Computed values

We ran transition-state theory on rev-vdW-DF2//r²SCAN+rVV10 on the reaction O-Si(OEt)3* + O3 → O-Si(OEt)2(OCHMe-OOOH)* (oxidant's insertion; following O-H* + Si(OEt)4 → O-Si(OEt)3* + EtOH; the grafted Si is bonded to one O of the surface) on α-cristobalite SiO2(101) surface with a single-silanol density of 4.9 nm⁻² (1.63 nm² cell) (remark: not checked against measurements; one determinant describes ozone poorly) and found that its base-10 logarithm of the rate constant (s⁻¹) at 300 °C, with the adsorbed state as the initial state is 8.2 and its base-10 logarithm of the rate constant (s⁻¹) at 400 °C, with the adsorbed state as the initial state is 8.7.

When the etch step (*N)2(*NH)Si(CH3) + HF(g) + H2O(g) → (*N)2(*NH)SiF + CH4(g) + H2O(g) (HF replacing CH3, with H2O as the proton's relay) on β-Si3N4(0001) surface with 6.0 NH2 groups and 6.0 NH groups per nm² (1.50 nm² cell) is calculated with transition-state theory on HSE06-D3(BJ)//r²SCAN+rVV10 (remark: r2SCAN+rVV10 missed its lab check on barriers; a proton is already shared or passed in the adsorbed state), the log10 of the forward rate constant (s⁻¹) at 25 °C, starting from the adsorbed reactant is -21.7, the log10 of the forward rate constant (s⁻¹) at 250 °C, starting from the adsorbed reactant is -7.1 and the log10 of the forward rate constant (s⁻¹) at 600 °C, starting from the adsorbed reactant is 0.7.

We ran transition-state theory on HSE06-D3(BJ)//r²SCAN+rVV10 on the etch step (*Ge)GeH2F → *GeH + GeHF(g) (GeHF leaving) on Ge(111), with one H on each top Ge atom (1.25 nm² cell) (remark: r2SCAN+rVV10 missed its lab check on barriers; the products lie above the transition state) and found that its barrier-crossing rate constant at 25 °C, expressed as log10(k/s⁻¹) is -14.9, its barrier-crossing rate constant at 250 °C, expressed as log10(k/s⁻¹) is -2.9 and its barrier-crossing rate constant at 600 °C, expressed as log10(k/s⁻¹) is 3.5.